First-principles data

r²SCAN predicts that BaAg2GeSeS3 (Cm) has an E_form of -0.91 eV atom⁻¹. r2SCAN+rVV10 predicts that Ca3GeSe2S2 (Pmn2_1) has a shear modulus of 37 GPa and an elastic modulus of 92 GPa. HSE predicts that PbInCl3 (Pnma) has a theoretical Eg^dir of 3.28 eV. HSE gives Sc3InO6 (Ia-3) a theoretical Eg^dir of 4.80 eV, a theoretical density of 4.72 g/cm³ and a decomposition energy (negative if stable) of 20 meV atom⁻¹.